PET-OMat-S (machine-learned potential) run on Mg3Zn2O5 in I4/mmm, 10 GPa finished: V/N = 9.3 Å^3/atom
GGA-PBEsol run on RuCuAl4 in P4/mmm finished: V/N = 16.3 Å^3/atom
PET-OMat-S (machine-learned potential) run on ScGaO3 in P63/mmc, (11-20) in-plane biaxial strain of +2.4% finished: V/N = 11.7 Å^3/atom
WC run on Zn4Ga7Al in Amm2 finished: V/N = 17.9 Å^3/atom